Computed values

hydroxylated α-quartz SiO$_2$(10$\bar{1}$0) with 7.6 vicinal Si–OH per nm², band of the bend of OH bonded to Si (mixed with the Si-O stretch of OH bonded to Si; the higher in wavenumber of 2 such; one mode per cell) at the reacting site after the step O-H* + HfCl4 → O-HfCl3* + HCl, 1.3 nm² cell by r²SCAN+rVV10 (remark: such values missed their lab check in r2SCAN+rVV10; the product may have lower forms) => harmonic frequency 1072 cm^-1, harmonic frequency ω of the deuterated analog (D for H) 793 cm^-1